Relaxed structures from a DFT study of P on C's site near the interface of SiO2 on the polar faces of 4H-SiC

They can include metastable forms and reference structures, such as a clean host or a free molecule. Learned potentials proposed many of the starting structures, and made any amorphous part.

A periodic cell (C90H8O63PSi120, charge -1), relaxed in HSE06:
282
Lattice="11.0972 0 0 -0.4268 11.089 0 -0.8096 0.6209 25.9901" pbc="T T T"
C 4.06 4.643 0.495
C 4.934 1.642 0.644
C 3.17 7.634 0.626
C 7.965 1.056 0.732
C 0.972 5.306 0.721
C 6.158 6.869 0.698
C 8.276 9.037 0.703
C 10.852 0.118 0.769
C 1.891 2.389 0.757
C 10.015 3.061 0.789
C 7.034 3.898 0.771
C 9.184 6.073 0.8
C 0.184 8.296 0.799
C 5.306 9.825 0.778
C 2.319 10.569 0.756
Si 3.632 2.906 1.235
Si 2.756 5.859 1.169
Si 6.594 2.187 1.35
Si 5.736 5.133 1.293
Si 7.856 7.327 1.349
Si 4.879 8.094 1.332
Si 1.895 8.828 1.341
Si 7.035 10.333 1.274
Si 1.461 0.671 1.384
Si 0.608 3.583 1.387
Si 8.737 4.327 1.387
Si -0.226 6.591 1.433
Si 9.984 9.504 1.381
Si 4.035 11.052 1.359
Si 9.637 1.372 1.5
C 2.753 5.846 3.113
C 6.593 2.157 3.229
C 3.62 2.904 3.156
C 5.728 5.117 3.187
C 7.878 7.323 3.226
C 4.879 8.078 3.208
C 1.906 8.809 3.223
C 7.036 10.316 3.184
C 4.036 11.043 3.233
C 1.471 0.672 3.256
C 9.603 1.395 3.327
C 0.619 3.615 3.256
C 8.735 4.362 3.255
C -0.222 6.578 3.281
C 10 9.527 3.256
Si 3.184 1.184 3.848
Si 5.309 3.392 3.829
Si 2.34 4.13 3.814
Si 7.436 5.6 3.845
Si 4.448 6.346 3.811
Si 1.499 7.073 3.841
Si 6.592 8.575 3.825
Si 6.174 0.432 3.852
Si 0.212 1.9 3.909
Si 8.298 2.635 3.882
Si 10.447 4.848 3.882
Si 9.582 7.808 3.879
Si 3.608 9.31 3.854
Si 0.62 10.03 3.87
Si 8.725 10.757 3.891
C 6.17 0.414 5.74
C 3.185 1.169 5.746
C 5.312 3.378 5.729
C 2.342 4.123 5.72
C 7.441 5.595 5.732
C 4.452 6.338 5.712
C 1.492 7.069 5.73
C 6.59 8.563 5.722
C 3.607 9.297 5.742
C 0.199 1.897 5.781
C 8.298 2.631 5.756
C 10.442 4.848 5.757
C 9.584 7.805 5.759
C 0.622 10.027 5.762
C 8.725 10.753 5.767
Si 5.73 5.11 6.347
Si 1.481 0.67 6.386
Si 9.578 1.395 6.373
Si 6.589 2.137 6.359
Si 3.61 2.893 6.368
Si 0.641 3.628 6.368
Si 8.727 4.361 6.354
Si 2.761 5.843 6.367
Si -0.215 6.576 6.357
Si 7.863 7.326 6.351
Si 4.885 8.061 6.353
Si 1.908 8.792 6.368
Si 10.011 9.53 6.384
Si 7.017 10.277 6.378
Si 4.037 11.02 6.367
C 9.578 1.398 8.245
C 6.587 2.134 8.239
C 0.645 3.634 8.245
C 8.732 4.363 8.23
C 5.729 5.117 8.229
C -0.21 6.587 8.233
C 7.864 7.338 8.226
C 4.888 8.063 8.246
C 1.478 0.68 8.272
C 3.612 2.897 8.264
C 2.76 5.848 8.265
C 1.908 8.796 8.257
C 10.015 9.541 8.267
C 7.022 10.285 8.267
C 4.035 11.023 8.268
Si 10.039 3.116 8.836
Si 6.999 3.867 8.822
Si 9.164 6.118 8.813
Si 7.876 0.925 8.903
Si 4.887 1.669 8.9
Si 1.913 2.41 8.909
Si 4.037 4.62 8.902
Si 1.054 5.353 8.898
Si 6.168 6.835 8.879
Si 3.191 7.572 8.901
Si 0.201 8.306 8.886
Si 8.303 9.052 8.889
Si 5.322 9.779 8.884
Si 2.318 10.525 8.878
Si -0.663 11.272 8.893
C 10.053 3.111 10.695
C 6.997 3.864 10.671
C 9.164 6.133 10.661
C 7.88 0.939 10.815
C 4.889 1.678 10.819
C 1.918 2.427 10.814
C 4.042 4.632 10.802
C 1.053 5.354 10.806
C 6.174 6.837 10.777
C 3.198 7.582 10.811
C 0.205 8.303 10.774
C 8.309 9.062 10.782
C 5.331 9.778 10.789
C 2.306 10.531 10.77
C -0.663 11.284 10.781
Si 8.738 4.37 11.088
Si 4.025 11.015 11.254
Si 1.468 0.699 11.397
Si 9.598 1.443 11.435
Si 6.603 2.195 11.437
Si 0.599 3.627 11.446
Si 5.778 5.088 11.384
Si 2.766 5.852 11.435
Si -0.261 6.572 11.379
Si 7.891 7.313 11.378
Si 1.899 8.801 11.408
Si 10.031 9.551 11.379
Si 7.037 10.291 11.424
Si 3.617 2.926 11.48
Si 4.908 8.055 11.455
C 8.749 4.351 12.814
C 1.442 0.701 13.266
C 5.837 5.072 13.267
C 2.776 5.871 13.341
C -0.295 6.528 13.278
C 7.912 7.272 13.273
C 1.855 8.756 13.298
C 10.052 9.559 13.255
C 7.088 10.263 13.321
C 9.57 1.458 13.4
C 6.663 2.22 13.373
C 3.567 2.994 13.445
C 0.553 3.634 13.399
C 4.934 8.001 13.414
P 4.043 10.969 13.478
Si 10.199 4.804 13.838
Si 7.647 5.446 13.792
Si 9.604 7.817 13.821
Si 8.378 2.897 13.881
Si 5.357 3.416 13.924
Si 4.563 6.248 13.911
Si 1.387 7.037 13.887
Si 0.638 10.053 13.88
Si 8.784 10.77 13.917
Si 2.986 1.359 14.038
Si 0.177 1.888 13.966
Si 2.223 4.231 14.02
Si 6.681 8.516 13.95
Si 6.474 0.52 14.061
Si 3.495 8.939 14.133
C 8.737 4.415 15.134
H 1.255 7.085 15.342
O 9.552 7.936 15.461
O 0.721 10.224 15.527
O 0.317 1.626 15.645
O 5.503 3.589 15.573
O 4.74 6.105 15.554
O 7 8.564 15.587
O 8.773 10.499 15.552
O 6.2 0.45 15.651
O 2.842 1.203 15.664
O 1.99 4.471 15.651
O 3.268 8.773 15.735
Si 8.502 8.991 16.11
Si 1.453 0.571 16.242
H 8.725 4.456 16.219
Si 5.161 4.858 16.508
H 10.332 1.745 17.047
Si 2.379 5.058 17.108
Si 6.23 0.751 17.218
O 2.391 6.671 17.203
Si 3.024 8.155 17.219
O 7.424 1.802 17.43
O 3.864 4.501 17.411
O 6.245 5.232 17.646
O 4.864 1.455 17.749
O 8.744 8.933 17.685
O 1.185 11.469 17.835
O 10.012 1.552 17.939
O 4.491 8.148 17.88
O 6.02 10.395 17.929
O 2.029 9.055 18.12
O 1.476 4.478 18.317
Si 8.626 2.171 18.43
O 8.745 3.79 18.543
O 8.95 6.49 18.748
Si 5.548 9.044 18.693
Si 8.381 7.997 18.943
Si 1.452 10.312 18.962
O 6.77 8.059 19.055
Si 4.536 2.195 19.158
Si 5.86 5.014 19.242
O 2.973 2.553 19.331
O 5.454 3.468 19.442
Si 8.691 5.081 19.515
Si 1.86 3.662 19.672
H 4.815 5.921 19.708
O 0.046 10.041 19.691
O 8.215 1.465 19.822
O 7.201 5.217 20.127
O 4.847 9.512 20.055
O 0.502 2.982 20.23
O 2.506 10.655 20.166
O 4.98 1.127 20.275
O 9.019 8.629 20.27
O 9.773 4.859 20.686
Si 4.05 10.749 20.696
Si 10.074 9.699 20.849
O 2.414 4.647 20.862
Si 8.678 1.173 21.33
Si -0.525 3.604 21.332
O 9.25 10.986 21.37
O 9.528 2.477 21.785
O 1.053 6.697 21.751
O -0.246 9.005 22.082
O 7.336 0.943 22.22
Si 1.659 5.251 22.172
O 4.5 10.694 22.247
O 0.422 4.225 22.507
Si 0.2 7.626 22.768
Si 5.615 11.539 23.085
O 9.976 6.784 23.211
O 2.551 5.514 23.489
O 5.223 1.59 23.842
O 1.158 7.913 24.04
O 8.839 4.461 24.11
O 4.106 3.709 24.221
O 9.761 2.037 24.337
O 5.079 6.005 24.307
O 3.936 8.195 24.273
O 6.674 8.261 24.284
O 2.37 10.12 24.329
O 8.706 10.39 24.344
O 6.161 10.661 24.307
O -0.002 11.256 24.339
O 2.626 1.586 24.362
Si 9.591 5.876 24.486
Si 3.683 5.186 24.609
Si 4.071 2.217 24.761
Si 5.319 7.525 24.828
Si 2.443 8.57 24.774
Si 7.315 9.682 24.848
Si 1.498 11.329 24.911
Si 9.634 11.634 24.906
Si 8.798 3.128 25.065
O 7.447 2.153 25.343
O -0.096 5.678 25.298
O 8.549 6.766 25.355
H 0.999 3.02 25.654
H 6.257 4.506 25.668
H -0.648 8.873 25.695
H 4.465 10.457 25.677

A periodic cell (C90H8O63PSi120, net moment 1 μB), relaxed in HSE06:
282
Lattice="11.0972 0 0 -0.4268 11.089 0 -0.8096 0.6209 25.9901" pbc="T T T"
C 4.06 4.638 0.506
C 3.169 7.627 0.633
C 7.964 1.049 0.736
C 4.932 1.639 0.655
C 0.97 5.302 0.727
C 6.157 6.866 0.706
C 8.274 9.032 0.71
C 10.851 0.114 0.777
C 1.887 2.384 0.765
C 10.014 3.055 0.798
C 7.033 3.893 0.781
C 9.184 6.069 0.808
C 0.183 8.292 0.808
C 5.304 9.82 0.786
C 2.318 10.563 0.765
Si 3.627 2.902 1.239
Si 2.752 5.855 1.174
Si 5.737 5.132 1.296
Si 4.877 8.089 1.336
Si 1.895 8.821 1.347
Si 7.034 10.329 1.275
Si 1.46 0.665 1.387
Si 6.596 2.179 1.354
Si 0.607 3.581 1.391
Si 8.737 4.322 1.394
Si -0.226 6.587 1.438
Si 7.855 7.323 1.353
Si 9.982 9.5 1.384
Si 4.034 11.046 1.365
Si 9.634 1.367 1.504
C 2.751 5.845 3.122
C 6.595 2.154 3.236
C 3.621 2.902 3.162
C 5.728 5.114 3.193
C 7.877 7.322 3.233
C 4.879 8.075 3.216
C 1.906 8.808 3.231
C 7.035 10.315 3.191
C 4.036 11.039 3.241
C 1.47 0.671 3.263
C 9.603 1.391 3.334
C 0.62 3.612 3.264
C 8.736 4.36 3.263
C -0.221 6.575 3.289
C 10 9.523 3.261
Si 5.311 3.391 3.838
Si 2.341 4.129 3.819
Si 4.449 6.343 3.819
Si 1.498 7.074 3.846
Si 6.593 8.574 3.831
Si 6.173 0.432 3.858
Si 3.186 1.183 3.853
Si 0.212 1.899 3.919
Si 8.3 2.636 3.887
Si 10.446 4.847 3.889
Si 7.437 5.598 3.851
Si 9.582 7.806 3.886
Si 3.608 9.309 3.86
Si 0.62 10.029 3.877
Si 8.727 10.753 3.897
C 6.172 0.419 5.747
C 5.315 3.384 5.736
C 2.344 4.129 5.726
C 7.443 5.599 5.739
C 4.454 6.344 5.72
C 1.494 7.075 5.738
C 6.592 8.568 5.729
C 3.186 1.176 5.753
C 0.201 1.902 5.789
C 8.299 2.635 5.763
C 10.445 4.853 5.764
C 9.586 7.81 5.766
C 3.609 9.304 5.751
C 0.624 10.032 5.768
C 8.727 10.758 5.773
Si 1.482 0.674 6.392
Si 9.58 1.399 6.379
Si 6.59 2.142 6.365
Si 3.613 2.898 6.375
Si 0.642 3.633 6.374
Si 8.729 4.365 6.362
Si 5.731 5.114 6.353
Si 2.763 5.848 6.373
Si -0.214 6.581 6.363
Si 7.865 7.331 6.356
Si 4.886 8.066 6.358
Si 1.909 8.798 6.375
Si 10.013 9.534 6.391
Si 7.019 10.281 6.384
Si 4.039 11.027 6.375
C 6.588 2.134 8.244
C 8.734 4.364 8.236
C 5.73 5.117 8.235
C -0.21 6.587 8.238
C 7.864 7.339 8.231
C 1.478 0.68 8.278
C 9.578 1.398 8.25
C 3.613 2.897 8.27
C 0.646 3.635 8.251
C 2.76 5.849 8.27
C 4.889 8.063 8.252
C 1.909 8.797 8.263
C 10.016 9.541 8.274
C 7.023 10.286 8.272
C 4.037 11.024 8.276
Si 10.04 3.115 8.841
Si 6.999 3.866 8.827
Si 9.165 6.119 8.816
Si 7.876 0.925 8.908
Si 4.888 1.67 8.905
Si 1.912 2.41 8.915
Si 4.036 4.619 8.908
Si 1.055 5.352 8.903
Si 6.168 6.834 8.884
Si 3.191 7.571 8.905
Si 0.201 8.305 8.891
Si 8.303 9.052 8.895
Si 5.324 9.778 8.889
Si 2.318 10.524 8.883
Si -0.663 11.273 8.899
C 10.052 3.105 10.7
C 6.994 3.857 10.675
C 9.164 6.129 10.663
C 7.878 0.934 10.818
C 4.886 1.673 10.825
C 1.915 2.422 10.821
C 4.04 4.627 10.809
C 1.052 5.349 10.812
C 6.171 6.833 10.782
C 3.197 7.576 10.815
C 0.202 8.299 10.779
C 8.307 9.056 10.789
C 5.331 9.773 10.795
C 2.304 10.525 10.774
C -0.665 11.282 10.788
Si 8.736 4.365 11.09
Si 4.024 11.009 11.263
Si 1.467 0.697 11.402
Si 9.592 1.438 11.441
Si 6.603 2.189 11.444
Si 5.777 5.084 11.388
Si 2.764 5.849 11.442
Si -0.261 6.567 11.384
Si 7.889 7.307 11.382
Si 1.898 8.796 11.412
Si 10.028 9.549 11.385
Si 7.037 10.29 11.429
Si 3.614 2.923 11.488
Si 0.599 3.626 11.451
Si 4.905 8.052 11.459
C 8.748 4.354 12.814
C 1.44 0.706 13.271
C 5.836 5.075 13.269
C 2.777 5.876 13.348
C -0.295 6.53 13.283
C 7.911 7.275 13.275
C 1.856 8.761 13.3
C 10.053 9.559 13.259
C 7.088 10.266 13.325
C 9.569 1.459 13.406
C 6.663 2.22 13.379
C 0.553 3.636 13.405
C 4.935 8.004 13.418
C 3.567 2.998 13.452
P 4.039 10.974 13.485
Si 10.196 4.806 13.842
Si 7.646 5.447 13.795
Si 9.603 7.818 13.833
Si 8.377 2.904 13.881
Si 5.358 3.42 13.936
Si 4.566 6.25 13.922
Si 1.386 7.043 13.893
Si 0.638 10.057 13.889
Si 8.785 10.768 13.923
Si 2.984 1.364 14.049
Si 0.174 1.89 13.981
Si 2.222 4.235 14.031
Si 6.682 8.518 13.961
Si 6.469 0.521 14.068
Si 3.494 8.944 14.139
C 8.735 4.422 15.136
H 1.253 7.097 15.348
O 9.551 7.94 15.467
O 0.721 10.23 15.532
O 5.51 3.597 15.579
O 4.748 6.11 15.559
O 7.001 8.567 15.593
O 8.772 10.501 15.556
O 6.207 0.453 15.655
O 2.839 1.21 15.671
O 0.318 1.631 15.652
O 1.975 4.482 15.654
O 3.266 8.768 15.735
Si 8.502 8.995 16.124
H 8.722 4.46 16.221
Si 1.453 0.574 16.256
Si 5.162 4.863 16.52
H 10.338 1.759 17.074
Si 2.373 5.062 17.118
Si 6.237 0.753 17.228
O 2.389 6.674 17.203
Si 3.023 8.158 17.227
O 7.436 1.799 17.429
O 3.858 4.5 17.407
O 6.242 5.238 17.657
O 8.746 8.937 17.695
O 4.871 1.459 17.753
O 1.183 11.472 17.845
O 4.492 8.153 17.881
O 6.024 10.394 17.932
O 10.017 1.552 17.961
O 2.028 9.06 18.122
O 1.475 4.48 18.326
Si 8.627 2.175 18.442
O 8.745 3.794 18.544
Si 5.549 9.046 18.699
O 8.953 6.493 18.753
Si 8.381 7.998 18.953
Si 1.451 10.312 18.973
O 6.77 8.058 19.057
Si 4.539 2.197 19.165
O 2.975 2.555 19.333
Si 5.863 5.018 19.256
O 5.456 3.471 19.448
Si 8.695 5.084 19.52
Si 1.862 3.661 19.681
H 4.816 5.923 19.722
O 0.045 10.039 19.698
O 8.207 1.474 19.834
O 7.206 5.219 20.137
O 4.848 9.514 20.061
O 0.506 2.979 20.242
O 2.506 10.655 20.174
O 4.981 1.127 20.28
O 9.015 8.632 20.28
O 9.778 4.859 20.69
Si 4.05 10.75 20.701
O 2.416 4.647 20.872
Si 10.072 9.702 20.856
Si 8.677 1.176 21.338
Si -0.523 3.604 21.339
O 9.25 10.991 21.377
O 9.528 2.479 21.797
O 1.054 6.7 21.76
O -0.249 9.007 22.092
O 7.339 0.943 22.235
Si 1.658 5.252 22.178
O 4.499 10.695 22.254
O 0.421 4.228 22.517
Si 0.197 7.627 22.772
Si 5.616 11.535 23.091
O 9.974 6.783 23.219
O 2.549 5.515 23.5
O 5.227 1.584 23.86
O 8.834 4.459 24.122
O 1.151 7.912 24.052
O 4.103 3.704 24.233
O 9.767 2.035 24.347
O 5.081 5.997 24.322
O 3.935 8.186 24.281
O 6.677 8.253 24.295
O 2.376 10.115 24.343
O 6.159 10.654 24.316
O -0.002 11.247 24.349
O 2.626 1.581 24.376
O 8.706 10.385 24.355
Si 9.591 5.874 24.49
Si 3.682 5.182 24.613
Si 4.071 2.212 24.766
Si 5.319 7.519 24.832
Si 2.441 8.563 24.776
Si 7.314 9.677 24.851
Si 1.498 11.322 24.916
Si 9.634 11.63 24.909
Si 8.8 3.123 25.069
O -0.097 5.669 25.307
O 7.451 2.145 25.351
O 8.553 6.763 25.366
H 0.996 3.013 25.662
H 6.256 4.502 25.677
H -0.647 8.869 25.704
H 4.464 10.451 25.685
